DFT results

According to transition-state theory with Eckart tunneling on ωB97M-V//ωB97X-D3(BJ), the gas-phase abstraction Ru(PhEt)(chd) + CH3 → Ru(cyclo[CH2CHCHCHCHCH])(PhEt) + CH4 (PhEt: ethylbenzene, chd: 1,3-cyclohexadiene) (remark: not checked against measurements) has a log10 of the fraction of collisions leading to reaction at 100 °C (high-pressure limit) of -8.8, a log10 of the fraction of collisions leading to reaction at 200 °C (high-pressure limit) of -8.0, a log10 of the fraction of collisions leading to reaction at 300 °C (high-pressure limit) of -7.4 and a log10 of the fraction of collisions leading to reaction at 400 °C (high-pressure limit) of -6.9.